r2SCAN run on hexagonal W3Zr4 [P6/mmm] finished: states at the Fermi level per eV per atom of its element (Zr 4d) = 0.83, states at the Fermi level per eV per atom of its element (W 5d) = 0.55
r2SCAN run on orthorhombic F8Na3Ti [Cmcm] finished: electron density of states mass = 31 m_e, effective density of conduction states at 300 K = 4.4e+21 per cm³, distance to the next conduction band of its spin = 2.69 eV, hole mass = 22 m_e, hole density of states mass = 20 m_e, effective density of valence states at 300 K = 2.3e+21 per cm³
r2SCAN run on rhombohedral AgAu4Mg2Sn [R-3m] finished: electrons per atom (filled shells, Ag 4d) = 9.9, band centre from the Fermi level (filled shells, Ag 4d) = -4.85 eV, electrons per atom (filled shells, Au 5d) = 9.8, band centre from the Fermi level (filled shells, Au 5d) = -4.96 eV, electrons per atom (filled shells, Sn 5s) = 1.7, band centre from the Fermi level (filled shells, Sn 5s) = -7.65 eV
r2SCAN run on orthorhombic Au3Cu2Mg2 [Cmmm] finished: formation energy = -0.29 eV per atom